Simulation summary

low-density a-InGaZnO4 (ρ = 4.75 g/cm³), In atom (bonded to 5 O and 1 H; to 6 O without the defect; 1.96 Å from the defect) at an O vacancy holding one H (charge -1; as H on metal; the missing O was bonded to 3 In; nearest metals In at 2.0 Å, In at 2.2 Å, In at 2.3 Å, Ga at 3.2 Å and Zn at 3.6 Å) by LAK on r²SCAN geometries (remark: such values missed their lab check, which had only other elements; a learned potential made the glass; it may ionize in a larger cell; metals trap two of the electrons, and in HSE06 such forms are almost never as stable as charge +1; the sign means little, as η is near 1) => quadrupole coupling C_Q of ¹¹⁵In -216 MHz
gas-phase dissociative electron attachment e⁻ + MgCl(OMe) → Mg(OMe) + Cl⁻ by r²SCAN-D4//ωB97X-D3(BJ) (remark: not checked against measurements) => thermochemical threshold energy at 0 K 1.15 eV